Simulation summary

Within r2SCAN shifted to the HSE06 gap with spin–orbit coupling, Ba2O6SrU (R-3) is found to have an E_onset (direct absorption, α = 1/μm) of 4.51 eV, a calculated energy difference ΔE (absorption onset minus band gap) of 0.61 eV, an E_onset (direct absorption, α = 10/μm) of 5.53 eV, a coefficient of direct absorption for 589 nm light of 0.00 per μm and a limiting efficiency of a 0.5-micrometre-thick solar cell based on the direct absorption spectrum of 0.0 %. Within r²SCAN, Ag12GaAl6 (R-3) is found to have an EFG tensor eigenvalue V_zz for Ga of -1.50 ×10²¹ V/m², a (V_xx − V_yy)/V_zz at the Ga site of 0.00, an absolute value of eQV_zz/h at the gallium nucleus of 6.22 MHz, a frequency of the uppermost Ga NQR line of 3.11 MHz, an EFG tensor eigenvalue V_zz for Al of 0.25 ×10²¹ V/m² and a (V_xx − V_yy)/V_zz at the Al site of 0.92. omeiite (OsAs2) (Pnnm) was studied in r²SCAN, where its CBM effective mass equals 0.77 m_0. Within r2SCAN+rVV10, Ca4Se5Y (I4/m) is found to have a compression modulus of 60 GPa. Within r²SCAN, AgAl2B2O7 (C2) is found to have an average Bader charge of Ag of 1.11 e, an average Bader charge of Al of 2.58 e, an average Bader charge of B of 2.43 e and an average Bader charge of O of -1.59 e. As2CaCrCu (I-4m2) was studied in r²SCAN, where its chromium site moment equals 3.00 Bohr magnetons, its copper site moment equals -0.04 Bohr magnetons and its arsenic site moment equals -0.14 Bohr magnetons. Cl6Fr2KLu (Fm-3m) was studied in r2SCAN+rVV10, where its normalized first moment of the occupied Cl 3p projected density of states about the VBM equals -0.89 eV. BaGe2YZn2 (P6_3/mmc) was studied in r²SCAN, where its barium site moment equals 0.10 Bohr magnetons and its yttrium site moment equals 0.08 Bohr magnetons.